Computed values

[RPBE//r2SCAN+rVV10] clean Cu(111), etch step CH3Cl(g) → CH3 (on 3 Cu) + Cl (on 3 Cu) (CH3Cl breaking its C-Cl bond), 0.88 nm² cell (remark: not checked against measurements): adsorption energy before reaction (negative if bound) = 0.26 eV, reaction energy from the separated reactants to the product = -0.20 eV
[ωB97M-V//r2SCAN+rVV10] 4H-SiC(0001), with one H on each top Si atom, reaction Si-H* + Hf(NMe2)4 → Si-Hf(NMe2)3* + HNMe2 (ligand exchange on a hydrogen-ended surface), 0.98 nm² cell (remark: not checked against measurements; on the hexagonally stacked one of this polytype's two terraces): adsorption energy before reaction (negative if bound) = -0.75 eV, reaction energy after desorption of the gaseous product, relative to the separated reactants = 0.16 eV
[HSE06-D3(BJ)//r2SCAN+rVV10] five-coordinate site of α-AlF3(01-12), ligand transfer F* + BBr3 → Br* + BFBr2, which hands Br to a top Al atom (originally bonded to 5 F), 1.92 nm² cell (remark: not checked against measurements): adsorption energy before reaction (negative if bound) = -1.10 eV, reaction energy before product desorption, relative to the separated reactants = -1.32 eV
[RPBE//r2SCAN+rVV10] clean Si0.75Ge0.25(001)-2×1, strained to the lattice of Si (−1.0%), reaction PH3(g) → PH2* + H* (dissociative adsorption; PH2 goes to the Si atom and H to the Ge atom) at the two atoms of one dimer (bare Si and bare Ge), 2.36 nm² cell (remark: not checked against measurements; one random arrangement of the alloy): adsorption energy before reaction (negative if bound) = -0.67 eV, reaction energy relative to the separated reactants = -1.18 eV
[rev-vdW-DF2//r2SCAN+rVV10] a-SiO2 with 4.1 surface OH sites per nm², etch step (*O)SiF3 + MeOH(g) → *OH + SiF3(OCH3)(g) (MeOH breaking the last Si-O back bond; once the site has reacted with 2 HF), at the Si that starts bonded to F at 1.56, F at 1.57, F at 1.57 and O at 1.60 Å, whose 1.60 Å bond breaks, 1.45 nm² cell (remark: not checked against measurements; one patch of a glass that a learned potential made; one site of one small amorphous model; the surface is metastable, as it has a lower form): reactant adsorption energy (negative if bound) = -0.69 eV, relative energy of the separated products (separated reactants = 0) = 0.28 eV, energy of reaction for the most favourable site examined, with reactants and products at infinite separation = 0.04 eV, energy of the adsorbed products relative to the separated reactants = -0.34 eV
[rev-vdW-DF2//r2SCAN+rVV10] Si(100) 2×1 with both atoms of every dimer bearing one Cl, etch step (*Si)2(*SiCl)SiCl + Cl2(g) → (*Si)(*SiCl)SiCl2 + *SiCl (Cl2 breaking the Si-Si back bond), 1.18 nm² cell (remark: not checked against measurements): adsorption energy before reaction (negative if bound) = -0.13 eV, reaction energy from the separated reactants to the product = -1.42 eV
[rev-vdW-DF2//r2SCAN+rVV10] β-ZrF4(100) with one added ZrF4 unit, ligand transfer F* + Hhfac → hfac* + HF, which hands hfac to the added Zr atom (originally bonded to 6 F), 1.54 nm² cell (remark: not checked against measurements): adsorption energy before reaction (negative if bound) = -0.90 eV, ΔE_r from isolated reactants to desorbed products = -0.36 eV, reaction energy before product desorption, relative to the separated reactants = 0.09 eV
[rev-vdW-DF2//r2SCAN+rVV10] Si0.5Ge0.5(100)-(2×1) with one F per dimer atom, etch step F2(g) → F (on a further Ge) + F (on its neighbour Ge and a further Ge), with the surface's Ge-Ge parted (the first reaction of F2 near the Si-Ge back bond of (*Ge)2SiF2; once the site has reacted with 1 F2), at a site where one Ge atom starts bonded to Si at 2.37, Ge at 2.43, Ge at 2.44, Ge at 2.44 Å, 1.22 nm² cell (remark: not checked against measurements; one random arrangement of the alloy): adsorption energy before reaction (negative if bound) = -0.14 eV, reaction energy from the separated reactants to the product = -4.48 eV
[rev-vdW-DF2//r2SCAN+rVV10] GaN (10-10) surface, NH2:Ga = 1:1 and H:N = 1:1 in the top layer, NH2 on Ga and H on N, reaction N-H* + HfCl4 → N-HfCl3* + HCl (first ligand exchange), 0.99 nm² cell (remark: not checked against measurements): adsorption energy before reaction (negative if bound) = -2.06 eV, reaction energy after desorption of the gaseous product, relative to the separated reactants = -0.05 eV, energy of reaction from isolated reactants to isolated products, at the best site identified = -0.48 eV, reaction energy ΔE, separated reactants → adsorbed products (before desorption) = -1.64 eV, ΔE_des of the gaseous product = 1.59 eV
[r2SCAN+rVV10] (111)-oriented bixbyite In2O3 with a clean surface, ligand transfer O* + SiF4 → O-SiF3* + F*, which hands F to a top In atom (originally bonded to 5 O), 1.78 nm² cell (remark: not checked against measurements): adsorption energy before reaction (negative if bound) = -1.36 eV
[r2SCAN+rVV10] clean Pd(111), etch step CH3F(g) → CH3 (on 1 Pd) + F (on 3 Pd) (CH3F breaking its C-F bond), 1.05 nm² cell (remark: not checked against measurements; r2SCAN+rVV10's magnetism here may be an artefact): adsorption energy before reaction (negative if bound) = -0.35 eV, reaction energy from the separated reactants to the product = -0.32 eV
[ωB97M-V//r2SCAN+rVV10] Ge(111) with one H atom bonded to every first-layer Ge atom, reaction Ge-H* + HfCl4 → Ge-HfCl3* + HCl (ligand exchange on a hydrogen-ended surface), 1.25 nm² cell (remark: not checked against measurements): adsorption energy before reaction (negative if bound) = -0.48 eV, reaction energy after desorption of the gaseous product, relative to the separated reactants = 1.15 eV, reaction energy ΔE, separated reactants → adsorbed products (before desorption) = 1.06 eV, ΔE_des of the gaseous product = 0.09 eV